Relaxed structures from a DFT study of Nb on Al's site at the 1/2⟨110⟩ edge dislocation in Al (Fm-3m)

They can include metastable forms and reference structures, such as a clean host or a free molecule. Learned potentials proposed many of the starting structures, and made any amorphous part.

The defect in the dipole's cell (Al743Nb), relaxed in PBEsol with the first 504 atoms held:
744
Lattice="44.2214 0 0 0.0733 27.8419 2.4589 0 0 9.8355" pbc="T T T"
Al 5.705 1.381 0.748
Al 17.616 1.38 0.744
Al 8.663 1.494 0.717
Al 11.652 1.538 0.703
Al 14.649 1.497 0.713
Al 26.454 0.918 0.82
Al 23.516 1.069 0.798
Al 44.054 1.094 0.795
Al 2.763 1.239 0.775
Al 20.571 1.227 0.774
Al 29.549 7.71 0.784
Al 32.38 7.662 0.786
Al 35.214 7.672 0.785
Al 38.047 7.735 0.78
Al 26.724 7.805 0.781
Al 40.875 7.838 0.775
Al 23.913 7.932 0.781
Al 43.688 7.966 0.775
Al 2.254 8.104 0.787
Al 21.132 8.079 0.795
Al 18.395 8.247 0.841
Al 4.997 8.258 0.827
Al 7.69 8.405 0.917
Al 15.707 8.394 0.939
Al 10.361 8.413 1.019
Al 13.035 8.398 1.031
Al 7.086 3.719 1.524
Al 16.238 3.718 1.517
Al 10.112 3.793 1.476
Al 13.195 3.79 1.47
Al 33.798 3.027 1.644
Al 27.994 3.139 1.628
Al 30.898 3.052 1.641
Al 36.697 3.073 1.636
Al 39.597 3.172 1.621
Al 25.085 3.265 1.61
Al 42.499 3.298 1.605
Al 1.188 3.435 1.587
Al 22.164 3.411 1.589
Al 4.118 3.578 1.564
Al 19.221 3.568 1.561
Al 28.193 10.083 1.593
Al 25.406 10.202 1.598
Al 42.198 10.234 1.595
Al 0.751 10.38 1.605
Al 22.637 10.352 1.61
Al 3.505 10.539 1.625
Al 19.889 10.521 1.634
Al 22.864 17.443 1.628
Al 3.306 17.599 1.646
Al 20.097 17.596 1.641
Al 6.101 17.719 1.649
Al 17.312 17.719 1.646
Al 8.904 17.8 1.65
Al 11.71 17.828 1.65
Al 14.514 17.8 1.649
Al 6.241 10.697 1.658
Al 17.155 10.689 1.668
Al 8.977 10.79 1.696
Al 11.7 10.8 1.716
Al 14.421 10.78 1.704
Al 11.655 6.036 2.095
Al 8.524 6.027 2.199
Al 14.783 6.018 2.173
Al 5.454 5.922 2.335
Al 17.883 5.912 2.322
Al 32.364 5.342 2.441
Al 29.497 5.393 2.436
Al 35.23 5.352 2.439
Al 38.097 5.42 2.431
Al 26.625 5.492 2.425
Al 40.967 5.527 2.42
Al 23.745 5.62 2.411
Al 43.842 5.652 2.407
Al 2.512 5.784 2.388
Al 20.845 5.761 2.386
Al 24.095 12.63 2.425
Al 2.047 12.819 2.445
Al 21.346 12.799 2.448
Al 1.468 26.739 2.443
Al 22.008 26.727 2.445
Al 4.394 26.88 2.424
Al 19.069 26.879 2.423
Al 7.321 27.003 2.404
Al 16.133 27.007 2.401
Al 4.802 12.976 2.467
Al 18.598 12.964 2.473
Al 7.563 13.094 2.491
Al 10.326 13.146 2.512
Al 13.083 13.143 2.515
Al 15.841 13.085 2.497
Al 21.592 19.866 2.459
Al 4.633 19.992 2.464
Al 18.784 19.995 2.46
Al 7.463 20.091 2.46
Al 10.297 20.148 2.455
Al 13.13 20.15 2.454
Al 15.961 20.096 2.456
Al 24.955 26.569 2.469
Al 22.045 1.147 3.245
Al 1.297 1.166 3.244
Al 4.233 1.311 3.221
Al 19.095 1.305 3.219
Al 7.181 1.444 3.191
Al 16.135 1.446 3.186
Al 10.153 1.526 3.166
Al 13.155 1.528 3.164
Al 30.964 7.679 3.245
Al 33.797 7.66 3.245
Al 36.631 7.697 3.241
Al 28.135 7.753 3.241
Al 39.463 7.782 3.236
Al 25.316 7.866 3.239
Al 42.284 7.9 3.233
Al 0.865 8.034 3.237
Al 22.517 8.003 3.244
Al 27.922 0.852 3.29
Al 24.986 0.992 3.268
Al 42.591 1.023 3.263
Al 3.632 8.179 3.261
Al 19.757 8.16 3.271
Al 6.349 8.34 3.325
Al 17.047 8.333 3.343
Al 22.78 15.08 3.26
Al 20.027 15.244 3.281
Al 3.373 15.255 3.282
Al 6.145 15.385 3.292
Al 17.263 15.379 3.293
Al 8.927 15.467 3.3
Al 11.709 15.494 3.305
Al 14.488 15.464 3.302
Al 23.22 22.108 3.301
Al 3.112 22.243 3.283
Al 20.329 22.245 3.282
Al 5.983 22.359 3.272
Al 8.851 22.444 3.263
Al 14.583 22.448 3.261
Al 17.453 22.364 3.269
Al 11.717 22.477 3.258
Al 9.027 8.428 3.433
Al 11.697 8.394 3.499
Al 14.37 8.41 3.452
Al 11.652 3.796 3.923
Al 2.65 3.506 4.036
Al 20.697 3.488 4.035
Al 17.735 3.647 4
Al 5.596 3.651 4.005
Al 8.59 3.769 3.958
Al 14.726 3.768 3.95
Al 32.348 3.03 4.102
Al 35.247 3.042 4.1
Al 29.447 3.089 4.094
Al 38.147 3.118 4.088
Al 26.541 3.199 4.078
Al 41.047 3.233 4.072
Al 23.627 3.337 4.059
Al 43.952 3.366 4.055
Al 26.798 10.138 4.054
Al 24.019 10.274 4.062
Al 43.587 10.305 4.057
Al 21.261 10.434 4.079
Al 2.13 10.458 4.072
Al 4.874 10.62 4.099
Al 18.521 10.609 4.109
Al 15.787 10.747 4.146
Al 7.609 10.757 4.136
Al 21.483 17.522 4.095
Al 4.702 17.663 4.107
Al 18.706 17.662 4.103
Al 7.502 17.765 4.108
Al 10.307 17.821 4.109
Al 13.113 17.821 4.108
Al 15.914 17.766 4.107
Al 24.828 24.307 4.126
Al 1.567 24.467 4.101
Al 21.895 24.46 4.102
Al 4.472 24.598 4.084
Al 18.979 24.6 4.082
Al 7.372 24.71 4.068
Al 16.072 24.715 4.065
Al 10.271 24.779 4.057
Al 13.17 24.782 4.056
Al 10.341 10.801 4.169
Al 13.059 10.794 4.173
Al 10.096 6.039 4.586
Al 13.213 6.032 4.57
Al 6.968 5.985 4.738
Al 16.353 5.978 4.715
Al 19.376 5.836 4.822
Al 3.973 5.853 4.828
Al 11.724 27.094 4.846
Al 33.797 5.339 4.899
Al 28.062 5.438 4.89
Al 30.931 5.361 4.898
Al 36.663 5.38 4.894
Al 39.532 5.47 4.885
Al 25.187 5.554 4.878
Al 42.403 5.588 4.873
Al 1.063 5.718 4.858
Al 22.299 5.689 4.859
Al 25.473 12.552 4.875
Al 0.669 12.738 4.894
Al 22.72 12.714 4.894
Al 3.424 12.899 4.914
Al 19.973 12.884 4.919
Al 6.181 13.042 4.938
Al 17.221 13.032 4.944
Al 22.986 19.793 4.912
Al 3.223 19.931 4.925
Al 20.191 19.933 4.919
Al 6.047 20.046 4.921
Al 17.374 20.05 4.917
Al 8.88 20.126 4.916
Al 14.546 20.129 4.914
Al 11.713 20.156 4.913
Al 23.481 26.648 4.915
Al 44.226 26.667 4.911
Al 2.931 26.811 4.892
Al 20.538 26.804 4.893
Al 5.857 26.946 4.872
Al 17.601 26.947 4.871
Al 8.787 27.05 4.854
Al 14.664 27.054 4.852
Al 8.945 13.128 4.961
Al 14.462 13.121 4.967
Al 11.705 13.151 4.976
Al 8.663 1.494 5.635
Al 11.652 1.538 5.621
Al 14.649 1.497 5.631
Al 26.454 0.919 5.738
Al 23.516 1.069 5.716
Al 44.054 1.094 5.713
Al 2.763 1.239 5.692
Al 20.571 1.227 5.692
Al 5.705 1.381 5.666
Al 17.616 1.38 5.662
Al 29.549 7.71 5.702
Al 32.38 7.662 5.704
Al 35.214 7.672 5.702
Al 38.047 7.735 5.698
Al 26.724 7.805 5.698
Al 40.875 7.838 5.693
Al 23.913 7.932 5.698
Al 43.688 7.966 5.693
Al 2.254 8.104 5.704
Al 21.132 8.079 5.712
Al 4.997 8.258 5.745
Al 24.154 14.994 5.707
Al 1.99 15.178 5.734
Al 21.405 15.164 5.73
Al 4.758 15.325 5.746
Al 18.647 15.317 5.747
Al 21.772 22.178 5.749
Al 4.548 22.304 5.736
Al 18.89 22.308 5.734
Al 7.418 22.407 5.726
Al 16.018 22.412 5.723
Al 10.284 22.468 5.719
Al 13.15 22.47 5.718
Al 18.395 8.247 5.759
Al 7.69 8.405 5.835
Al 7.536 15.433 5.756
Al 15.876 15.428 5.757
Al 10.318 15.488 5.762
Al 13.099 15.486 5.763
Al 10.361 8.413 5.937
Al 13.035 8.397 5.948
Al 15.707 8.394 5.856
Al 7.086 3.719 6.442
Al 16.238 3.718 6.435
Al 10.112 3.792 6.393
Al 13.195 3.789 6.388
Al 27.994 3.139 6.546
Al 39.597 3.172 6.539
Al 25.085 3.265 6.528
Al 42.499 3.298 6.522
Al 1.188 3.435 6.505
Al 22.164 3.411 6.507
Al 4.118 3.578 6.481
Al 19.221 3.568 6.479
Al 28.193 10.083 6.511
Al 25.406 10.202 6.516
Al 42.198 10.234 6.512
Al 0.751 10.38 6.522
Al 22.637 10.352 6.528
Al 3.505 10.539 6.543
Al 22.864 17.443 6.545
Al 20.435 24.532 6.55
Al 5.922 24.658 6.534
Al 17.525 24.662 6.532
Al 8.822 24.752 6.52
Al 11.72 24.79 6.514
Al 14.621 24.756 6.518
Al 33.798 3.027 6.561
Al 30.898 3.052 6.558
Al 36.697 3.073 6.554
Al 19.889 10.521 6.552
Al 6.241 10.697 6.576
Al 17.155 10.689 6.586
Al 8.977 10.79 6.614
Al 11.7 10.8 6.634
Al 14.421 10.78 6.622
Al 3.306 17.599 6.564
Al 20.097 17.596 6.559
Al 6.101 17.719 6.567
Al 17.312 17.719 6.564
Al 8.904 17.8 6.567
Al 11.71 17.828 6.567
Al 14.514 17.8 6.566
Al 23.359 24.385 6.572
Al 3.02 24.534 6.551
Al 11.655 6.036 7.013
Al 8.525 6.027 7.116
Al 14.782 6.018 7.09
Al 17.883 5.912 7.24
Al 38.097 5.42 7.349
Al 26.625 5.492 7.343
Al 40.967 5.527 7.338
Al 23.745 5.62 7.328
Al 43.842 5.652 7.325
Al 2.512 5.784 7.306
Al 20.845 5.761 7.304
Al 5.454 5.922 7.253
Al 24.095 12.63 7.343
Al 4.394 26.88 7.342
Al 19.069 26.879 7.341
Al 7.321 27.003 7.321
Al 16.133 27.007 7.319
Al 10.255 27.081 7.307
Al 13.195 27.084 7.307
Al 32.364 5.342 7.358
Al 29.497 5.393 7.354
Al 35.23 5.352 7.356
Al 2.047 12.819 7.362
Al 21.346 12.799 7.365
Al 4.802 12.976 7.385
Al 18.598 12.964 7.391
Al 7.563 13.094 7.408
Al 10.326 13.146 7.43
Al 13.083 13.143 7.433
Al 15.841 13.085 7.415
Al 21.592 19.866 7.376
Al 4.633 19.992 7.382
Al 18.784 19.995 7.377
Al 7.463 20.091 7.377
Al 10.297 20.148 7.373
Al 13.13 20.15 7.372
Al 15.961 20.096 7.374
Al 24.955 26.569 7.387
Al 1.468 26.739 7.361
Al 22.008 26.727 7.363
Al 4.233 1.311 8.139
Al 19.095 1.305 8.136
Al 7.181 1.444 8.108
Al 16.135 1.446 8.104
Al 10.153 1.526 8.083
Al 13.154 1.528 8.081
Al 27.922 0.852 8.207
Al 24.986 0.992 8.185
Al 42.591 1.023 8.18
Al 22.045 1.147 8.163
Al 1.297 1.166 8.161
Al 30.964 7.68 8.162
Al 33.797 7.66 8.162
Al 36.631 7.697 8.159
Al 28.135 7.753 8.158
Al 39.463 7.782 8.153
Al 25.316 7.866 8.156
Al 42.284 7.9 8.15
Al 0.865 8.034 8.155
Al 22.518 8.003 8.161
Al 3.632 8.179 8.178
Al 19.757 8.159 8.188
Al 6.349 8.34 8.242
Al 22.78 15.08 8.178
Al 20.027 15.244 8.198
Al 3.373 15.255 8.199
Al 6.145 15.385 8.21
Al 17.263 15.379 8.211
Al 8.927 15.467 8.218
Al 11.709 15.494 8.223
Al 14.488 15.464 8.22
Al 23.22 22.108 8.219
Al 3.112 22.243 8.201
Al 20.329 22.245 8.2
Al 5.983 22.359 8.19
Al 8.851 22.444 8.18
Al 14.583 22.448 8.178
Al 17.453 22.364 8.187
Al 11.717 22.477 8.176
Al 17.047 8.334 8.26
Al 9.026 8.428 8.35
Al 11.697 8.394 8.416
Al 14.37 8.41 8.369
Al 11.652 3.796 8.841
Al 17.735 3.647 8.917
Al 5.597 3.651 8.922
Al 8.59 3.769 8.875
Al 14.726 3.768 8.867
Al 32.348 3.03 9.02
Al 35.247 3.042 9.017
Al 29.447 3.089 9.011
Al 38.147 3.118 9.005
Al 26.541 3.199 8.996
Al 41.047 3.233 8.989
Al 23.627 3.337 8.976
Al 43.952 3.366 8.972
Al 2.649 3.506 8.953
Al 20.697 3.488 8.953
Al 26.798 10.138 8.971
Al 24.019 10.274 8.979
Al 43.587 10.305 8.975
Al 21.261 10.434 8.996
Al 2.13 10.458 8.99
Al 4.874 10.62 9.017
Al 18.522 10.609 9.026
Al 21.483 17.522 9.012
Al 4.702 17.663 9.024
Al 18.706 17.662 9.021
Al 7.502 17.765 9.025
Al 10.307 17.821 9.026
Al 13.113 17.821 9.025
Al 15.914 17.766 9.024
Al 24.828 24.307 9.044
Al 1.567 24.467 9.018
Al 21.895 24.46 9.019
Al 4.472 24.598 9.001
Al 18.979 24.6 8.999
Al 7.372 24.71 8.985
Al 16.072 24.715 8.983
Al 10.271 24.779 8.975
Al 13.17 24.782 8.974
Al 15.787 10.747 9.063
Al 7.609 10.757 9.053
Al 10.341 10.801 9.086
Al 13.059 10.794 9.09
Al 10.095 6.039 9.503
Al 13.213 6.032 9.488
Al 16.352 5.978 9.631
Al 19.376 5.836 9.739
Al 3.973 5.853 9.745
Al 6.968 5.985 9.654
Al 33.797 5.339 9.816
Al 28.062 5.438 9.807
Al 30.931 5.361 9.815
Al 36.663 5.38 9.811
Al 39.532 5.47 9.802
Al 25.187 5.554 9.795
Al 42.403 5.588 9.79
Al 1.063 5.718 9.775
Al 22.299 5.689 9.777
Al 25.473 12.552 9.792
Al 0.669 12.738 9.811
Al 22.72 12.714 9.812
Al 3.424 12.899 9.832
Al 19.973 12.884 9.837
Al 22.986 19.793 9.829
Al 3.223 19.932 9.842
Al 20.191 19.933 9.836
Al 6.047 20.046 9.838
Al 17.374 20.05 9.834
Al 8.88 20.126 9.833
Al 14.546 20.129 9.831
Al 11.713 20.156 9.83
Al 23.481 26.648 9.833
Al 44.226 26.667 9.828
Al 2.931 26.811 9.81
Al 20.538 26.804 9.81
Al 5.857 26.946 9.79
Al 17.601 26.948 9.788
Al 8.787 27.05 9.771
Al 11.724 27.094 9.764
Al 14.664 27.054 9.77
Al 6.181 13.042 9.855
Al 17.221 13.032 9.861
Al 8.945 13.128 9.878
Al 14.462 13.122 9.884
Al 11.705 13.151 9.893
Al 24.154 14.994 10.624
Al 21.405 15.164 10.648
Al 7.418 22.407 10.643
Al 16.018 22.412 10.64
Al 10.284 22.468 10.636
Al 13.15 22.47 10.635
Al 1.99 15.178 10.651
Al 4.758 15.325 10.664
Al 18.647 15.317 10.664
Al 7.536 15.433 10.673
Al 15.876 15.428 10.674
Al 10.318 15.488 10.68
Al 13.099 15.486 10.681
Al 21.772 22.178 10.667
Al 4.548 22.304 10.654
Al 18.89 22.308 10.651
Al 17.525 24.662 11.449
Al 8.822 24.751 11.437
Al 11.72 24.79 11.431
Al 14.621 24.756 11.435
Al 23.359 24.385 11.489
Al 3.02 24.534 11.468
Al 20.435 24.532 11.468
Al 5.922 24.658 11.452
Al 10.255 27.081 12.225
Al 13.195 27.084 12.224
Al 29.387 0.797 0.843
Al 38.199 0.824 0.837
Al 41.124 0.948 0.815
Al 32.325 0.735 0.857
Al 35.267 0.733 0.852
Al 31.09 17.028 1.531
Al 36.528 17.101 1.512
Al 30.996 10.014 1.588
Al 33.8 9.991 1.588
Al 36.598 10.025 1.588
Al 39.401 10.113 1.589
Al 28.351 17.113 1.569
Al 39.266 17.114 1.578
Al 25.61 17.271 1.603
Al 42.002 17.293 1.614
Al 0.536 17.453 1.635
Al 32.456 19.423 2.215
Nb 35.164 19.503 2.191
Al 29.792 19.409 2.298
Al 37.855 19.403 2.327
Al 32.414 12.335 2.389
Al 29.631 12.376 2.395
Al 35.186 12.371 2.385
Al 37.96 12.402 2.397
Al 26.856 12.482 2.407
Al 40.744 12.502 2.408
Al 43.512 12.655 2.424
Al 27.1 19.544 2.395
Al 40.523 19.566 2.413
Al 24.371 19.715 2.444
Al 43.265 19.73 2.455
Al 1.823 19.869 2.464
Al 30.87 26.316 2.533
Al 36.866 26.319 2.529
Al 27.906 26.418 2.502
Al 39.807 26.437 2.49
Al 42.754 26.591 2.462
Al 33.854 26.283 2.551
Al 31.039 14.685 3.185
Al 33.805 14.721 3.17
Al 36.554 14.749 3.185
Al 28.28 14.765 3.208
Al 39.329 14.777 3.217
Al 25.528 14.911 3.234
Al 42.084 14.926 3.24
Al 33.8 0.726 3.314
Al 30.855 0.757 3.313
Al 36.733 0.775 3.306
Al 39.663 0.881 3.287
Al 0.614 15.096 3.264
Al 26.144 21.958 3.347
Al 41.542 21.974 3.331
Al 0.236 22.116 3.299
Al 38.607 21.841 3.426
Al 29.173 21.826 3.458
Al 32.239 21.797 3.623
Al 35.366 21.812 3.653
Al 35.162 17.122 3.916
Al 29.593 10.04 4.048
Al 32.395 9.991 4.047
Al 35.199 10 4.044
Al 38.003 10.059 4.047
Al 40.802 10.166 4.049
Al 29.703 17.046 4.011
Al 32.424 17.014 3.974
Al 37.922 17.056 4.015
Al 26.976 17.185 4.046
Al 40.648 17.194 4.06
Al 24.238 17.359 4.076
Al 43.381 17.376 4.084
Al 1.921 17.529 4.101
Al 42.865 24.324 4.123
Al 36.937 24.036 4.203
Al 30.779 24.062 4.227
Al 27.79 24.151 4.166
Al 39.917 24.182 4.156
Al 33.837 24.026 4.263
Al 33.794 19.474 4.622
Al 31.126 19.392 4.706
Al 36.494 19.44 4.682
Al 33.799 12.324 4.839
Al 36.575 12.357 4.843
Al 28.451 19.463 4.805
Al 39.17 19.468 4.83
Al 31.019 12.345 4.851
Al 28.24 12.422 4.862
Al 39.356 12.441 4.861
Al 42.131 12.575 4.875
Al 25.741 19.632 4.886
Al 41.882 19.652 4.892
Al 0.427 19.801 4.923
Al 26.427 26.492 4.946
Al 41.29 26.522 4.938
Al 32.354 26.299 5.009
Al 35.37 26.288 4.991
Al 29.381 26.364 4.984
Al 38.341 26.382 4.976
Al 32.42 14.665 5.633
Al 35.178 14.67 5.625
Al 41.128 0.949 5.733
Al 29.656 14.714 5.658
Al 37.944 14.725 5.659
Al 26.9 14.832 5.682
Al 40.709 14.846 5.69
Al 43.46 15.014 5.713
Al 32.326 0.731 5.773
Al 35.266 0.742 5.769
Al 29.386 0.796 5.762
Al 38.2 0.823 5.755
Al 40.056 21.904 5.842
Al 24.674 22.035 5.778
Al 42.997 22.046 5.768
Al 1.673 22.182 5.752
Al 27.648 21.885 5.851
Al 30.713 21.792 6.016
Al 37.008 21.806 5.969
Al 33.829 21.799 6.086
Al 33.805 17.026 6.368
Al 36.526 17.041 6.386
Al 30.995 10.009 6.507
Al 33.798 9.992 6.505
Al 36.6 10.026 6.505
Al 39.404 10.107 6.507
Al 31.079 17.023 6.451
Al 28.348 17.112 6.488
Al 39.271 17.12 6.496
Al 25.612 17.273 6.522
Al 42.001 17.295 6.532
Al 0.534 17.455 6.552
Al 38.425 24.105 6.647
Al 26.308 24.226 6.603
Al 41.389 24.249 6.596
Al 0.106 24.397 6.568
Al 32.319 24.031 6.71
Al 35.405 24.042 6.695
Al 29.291 24.086 6.665
Al 32.466 19.411 7.122
Al 35.144 19.404 7.126
Al 29.796 19.412 7.215
Al 37.824 19.41 7.228
Al 32.409 12.325 7.307
Al 35.186 12.338 7.301
Al 29.629 12.376 7.316
Al 37.966 12.389 7.315
Al 26.856 12.482 7.328
Al 40.745 12.502 7.325
Al 43.513 12.654 7.343
Al 27.107 19.547 7.316
Al 40.51 19.573 7.329
Al 24.371 19.716 7.361
Al 43.256 19.728 7.371
Al 1.82 19.868 7.383
Al 36.858 26.33 7.449
Al 27.907 26.418 7.425
Al 39.815 26.443 7.418
Al 42.757 26.592 7.383
Al 30.87 26.313 7.464
Al 33.867 26.285 7.459
Al 31.043 14.686 8.102
Al 33.798 14.659 8.083
Al 36.56 14.685 8.097
Al 28.281 14.77 8.128
Al 39.323 14.779 8.132
Al 33.797 0.721 8.234
Al 30.856 0.755 8.226
Al 36.731 0.771 8.224
Al 39.664 0.881 8.203
Al 25.527 14.911 8.152
Al 42.081 14.93 8.159
Al 0.613 15.098 8.182
Al 0.228 22.117 8.217
Al 26.148 21.959 8.261
Al 41.536 21.975 8.251
Al 29.198 21.816 8.4
Al 35.438 21.806 8.433
Al 38.478 21.816 8.39
Al 32.341 21.762 8.531
Al 35.165 16.997 8.82
Al 32.458 17.018 8.884
Al 29.725 17.057 8.929
Al 37.887 17.055 8.916
Al 29.593 10.041 8.967
Al 32.396 9.997 8.965
Al 35.199 10 8.964
Al 38.002 10.064 8.966
Al 40.802 10.166 8.968
Al 26.985 17.188 8.966
Al 40.628 17.202 8.974
Al 24.24 17.358 8.992
Al 43.372 17.377 9.005
Al 1.919 17.529 9.017
Al 42.865 24.325 9.039
Al 36.903 24.048 9.148
Al 27.795 24.144 9.088
Al 39.9 24.152 9.082
Al 30.817 24.026 9.151
Al 33.883 24.019 9.166
Al 31.127 19.397 9.612
Al 33.815 19.401 9.575
Al 36.489 19.373 9.612
Al 28.455 19.463 9.734
Al 39.175 19.468 9.737
Al 33.801 12.333 9.764
Al 28.243 12.424 9.779
Al 31.021 12.351 9.771
Al 36.571 12.366 9.769
Al 39.354 12.446 9.781
Al 42.129 12.576 9.792
Al 25.742 19.63 9.799
Al 41.879 19.653 9.819
Al 0.425 19.801 9.836
Al 32.374 26.282 9.919
Al 35.363 26.295 9.913
Al 29.391 26.35 9.901
Al 38.334 26.375 9.889
Al 26.429 26.49 9.861
Al 41.283 26.511 9.855
Al 29.666 14.721 10.571
Al 32.425 14.675 10.555
Al 35.177 14.727 10.557
Al 37.938 14.732 10.581
Al 26.903 14.835 10.597
Al 40.701 14.848 10.601
Al 43.457 15.014 10.629
Al 40.045 21.885 10.749
Al 24.675 22.033 10.694
Al 42.998 22.049 10.689
Al 1.675 22.181 10.665
Al 27.636 21.885 10.767
Al 30.773 21.775 10.938
Al 36.839 21.747 10.967
Al 33.864 21.783 10.985
Al 33.813 17.096 11.33
Al 26.301 24.229 11.521
Al 41.391 24.246 11.512
Al 0.107 24.397 11.486
Al 32.337 24.017 11.627
Al 29.291 24.077 11.571
Al 35.382 24.062 11.624
Al 38.403 24.067 11.554
